DFT results

Formula; Space group; Theory; Result
triclinic Rb4CmF10; P-1; r²SCAN; heat of formation -2.80 eV atom⁻¹
K5PdAuO2; P4/mmm; r²SCAN+rVV10; CBM effective mass 0.65 m_0
monoclinic Ni3Ba4C5; C2/m; r²SCAN; "mean Ba Bader volume 27.2 Å^3; mean Ni Bader volume 18.6 Å^3; mean C Bader volume 15.2 Å^3"
trigonal AlAg6F8; P-3m1; r²SCAN; ρλ figure of merit along the worst transport axis 126 ×10⁻¹⁶ Ω m²